First-principles data

With ωB97X-D3(BJ), we obtain for the prereaction complex for the ligand exchange RhF6(g) + Zn(C2H5)2(g) → Rh(C2H5)F5(g) + Zn(C2H5)F(g) (S = 3/2) a Rh–F distance (bond broken in the reaction) of 2.11 Å, a Mayer bond order for the rhodium–fluorine bond that undergoes cleavage in the reaction of 0.32, a Zn–C distance (bond broken in the reaction) of 2.31 Å, a Mayer bond order for the zinc–carbon bond that undergoes cleavage in the reaction of 0.43, a Rh-C internuclear distance for the bond formed in going from reactants to products of 4.44 Å and a Mayer bond index of the Rh-C bond that the reaction creates of 0.00.

Calculations on the transition state of the gas-phase protolysis Rh(CH3O)F5 + CH3OH → Rh(CH3O)2F4 + HF (doublet path) with ωB97X-D3(BJ) yield a breaking Rh–F bond length of 2.10 Å, a MBO of the breaking Rh–F bond of 0.50, a breaking H–O bond length of 1.26 Å, a MBO of the breaking H–O bond of 0.38, a forming Rh–O bond length of 1.95 Å and a Mayer bond order of the incipient Rh···O bond of 0.78.